Calculated properties

wurtzite zinc(II) oxide, defect pair of a Na substitutional on Zn and a S substitutional on O by PBE0 => transition level above valence band (+3/+1) 1.16 eV, transition level above valence band (+1/-1) 1.29 eV
zirconium tungstate phosphate (Zr2WO4(PO4)2) [Pbcn], Zr on the W site by DD-RSH-CAM => transition level above valence band (-1/-2) 3.56 eV, transition level below conduction band (-1/-2) 4.01 eV